Simulation summary

An O atom (bonded to 3 Ga at 1.85 to 1.91 Å) (the higher in coupling of 2 such) in non-crystalline Ga2O3 (no defects, quench #6) was studied in r²SCAN with semicore states (remark: such values missed their lab check; a learned potential made the glass), where its nuclear quadrupole coupling constant C_Q of ¹⁷O equals 6.63 MHz.

An O atom (bonded to 4 In; 2.62 Å from the defect) at interstitial H (charge +1; as a hydroxyl; nearest metals In at 2.6 Å, Ga at 2.7 Å, In at 2.7 Å, In at 2.9 Å and In at 3.0 Å) in In-Ga-Zn oxide (amorphous, 3:1:1 metal atomic ratio) was studied in r2SCAN (remark: such values missed their lab check; a learned potential made the glass), where its nuclear quadrupole coupling constant C_Q of ¹⁷O equals -3.29 MHz and its η (EFG) equals 0.65.